Simulation summary

## orthorhombic BaAu2GeSe4 in C2221
r²SCAN+rVV10 results
lowest zone-centre optical mode frequency: 24 cm⁻¹
highest Γ-point phonon frequency including LO–TO splitting: 276 cm⁻¹
maximum principal static relative permittivity: 14.7

## Fe15O16 in P1
r²SCAN+U results
lowest zone-centre optical mode frequency: 86 cm⁻¹

## monoclinic V2O3 in C2/c
r²SCAN+U results
lowest zone-centre optical mode frequency: 221 cm⁻¹

## trigonal BaCu2SnS4 in P3121
r²SCAN+rVV10 results
lowest zone-centre optical mode frequency: 44 cm⁻¹
highest Γ-point phonon frequency including LO–TO splitting: 372 cm⁻¹
maximum principal static relative permittivity: 11.6

## orthorhombic Mn3(BO3)2 in Pnnm
r²SCAN+U results
lowest zone-centre optical mode frequency: 106 cm⁻¹

## trigonal SrMnSeO6 in P312
r²SCAN+U results
lowest zone-centre optical mode frequency: 129 cm⁻¹

## cubic Gd3YO6 in Ia-3
DFT (r2SCAN) results
lowest zone-centre optical mode frequency: 95 cm⁻¹

## monoclinic Sr4V4O11 in Pm
r²SCAN+U results
lowest zone-centre optical mode frequency: 96 cm⁻¹

## BaMnTeO6 in P312
DFT (r2SCAN) results
lowest zone-centre optical mode frequency: 94 cm⁻¹

## cubic Bi4Ir6O19 in I23
DFT (r2SCAN) results
lowest zone-centre optical mode frequency: 38 cm⁻¹
highest Γ-point phonon frequency without LO–TO splitting: 748 cm⁻¹

## orthorhombic Cr2Mo3O12
r²SCAN+U results
lowest zone-centre optical mode frequency: 28 cm⁻¹

## monoclinic CuMg2V2O8 in P21/c
DFT (r2SCAN) results
lowest zone-centre optical mode frequency: 117 cm⁻¹